According to GGA-PBEsol, the neutral Va(Si) defect (site 2 of 5) in Si5C7 [Pmm2] (48-atom cell, Si-rich) has a formation energy of -0.48 eV.